Simulation summary

r2SCAN run on LaNi3In6 (space group Pmmn) finished: crystal density = 8.29 g/cm³, decomposition energy (negative if stable) = 13 meV atom⁻¹, crystal binding energy relative to isolated atoms = 3.59 eV atom⁻¹, N(E_F) = 0.42 per eV per atom
r2SCAN run on Hf9W4Fe (space group P63/mmc) finished: E_form = -0.1 eV atom⁻¹
r2SCAN run on AuIrSe₄ (space group P2/m) finished: theoretical E_g^dir = 0.83 eV
HSE06 run on Ca2PtO4 (space group Pbam) finished: theoretical bandgap energy = 2.9 eV